Simulation summary

compound & symmetry & functional & remark & ΔH_f [eV atom⁻¹] & experiment \\
\hline
rubidium metaborate (RbBO2) & R-3c & rev-vdW-DF2 & - & -2.39 & formation enthalpy -971 kJ/mol (298 K) \\
pyrite-type NiS2 & Pa-3 & r2SCAN meta-GGA & - & -0.43 & formation enthalpy -131.4 kJ/mol (298 K) \\
hexagonal lithium iodate & - & HSE06, corrected for spin-orbit coupling & - & -0.86 & formation enthalpy -120.31 kcal/mol, or -1.0434 eV/atom (298 K) \\
Zn2Ca & Imma & HSEsol & - & -0.26 & formation enthalpy -22.5 kcal/mol, or -0.325 eV/atom (298 K) \\
cesium tin iodide (CsSnI3) & Pnma & vdW-DF2 & it relaxed far from the starting structure & -1.03 & - \\
monoclinic tungsten trioxide & P21/c & revTPSS & - & -2.07 & formation enthalpy -2.1839 eV/atom (298 K, yellow form) \\
B2 LuIr & Pm-3m & r2SCAN+rVV10, corrected for spin-orbit coupling & - & -1.00 & formation enthalpy -171 kJ/mol (298 K, high temperature calorimetry) \\
Co3CeB2 & P6/mmm & r2SCAN meta-GGA & - & -0.39 & - \\
sulvanite Cu3VS4 & P-43m & r2SCAN+rVV10 & - & -0.70 & - \\
chalcopyrite cadmium germanium arsenide & - & r2SCAN meta-GGA & - & -0.15 & formation enthalpy -64.8 kJ/mol \\
thallium bismuth sulfide (TlBiS2) & R-3m & HSE06 hybrid DFT & - & -0.42 & - \\
L10 HgPt & - & rev-vdW-DF2 & - & 0.02 & - \\